Computed values

With PBEsol, we obtain for Ba2HfS4 in Pbam a heat of formation of -1.93 eV per atom.
Calculations on Cu2Ag in P63/mmc with PBEsol yield a heat of formation of 0.18 eV per atom.
With HSE06, we obtain for LiCd2GaSe3S in Cc a heat of formation of -0.87 eV per atom.
Calculations on FrCsPtH2 in P4/mmm with PET-MAD-S 1.6+D3(BJ) (machine-learned potential) yield a heat of formation of -0.36 eV per atom.